[SevenNet-l3i5 (machine-learned potential)] Ba2SrTi3O9 (Amm2): energy of formation = -3.11 eV per atom